First-principles data

Zr2NbMo in Cmmm, orthorhombic, spin-unpolarized / r2SCAN meta-GGA / formation energy from the elements: 0.14 eV/atom
CaMgRhH5 in P4/nmm, tetragonal / r2SCAN meta-GGA / formation energy from the elements: -0.54 eV/atom
D019 Ti3Sn / GGA-PBE / formation energy from the elements: -0.30 eV/atom
TaV4N5 in P-6m2, hexagonal / r2SCAN meta-GGA / formation energy from the elements: -1.30 eV/atom
AgAuP2O6 in Cm / GGA-PBE / formation energy from the elements: -1.46 eV/atom
MnIF7 in C2/m, monoclinic / r2SCAN meta-GGA / formation energy from the elements: -2.00 eV/atom
CaFe2Se4 in I422, tetragonal / r2SCAN meta-GGA / formation energy from the elements: -0.89 eV/atom
BaIr2Ge5 in P4mm, tetragonal / r2SCAN meta-GGA / formation energy from the elements: -0.40 eV/atom
Cs2KCeF6 in Fm-3m / r2SCAN meta-GGA / formation energy from the elements: -3.52 eV/atom
Zn2FeTaO6 in R3, rhombohedral / r2SCAN+U / formation energy from the elements: -2.21 eV/atom
YMn4Ni2Ge2 in I4/mmm, tetragonal / r2SCAN+rVV10 / formation energy from the elements: -0.42 eV/atom
La2EuS2F4 in I4/mmm / r2SCAN meta-GGA / formation energy from the elements: -3.68 eV/atom
Li5EuPbSn in P4/mmm, tetragonal / r2SCAN meta-GGA / formation energy from the elements: -0.47 eV/atom
VPSe3 in C2/m, monoclinic / r2SCAN+rVV10 / formation energy from the elements: -0.60 eV/atom
ZrGeSb in P4/nmm, tetragonal / r2SCAN meta-GGA / formation energy from the elements: -0.65 eV/atom
CsTaTe3 in Ima2, orthorhombic / r2SCAN meta-GGA / formation energy from the elements: -0.71 eV/atom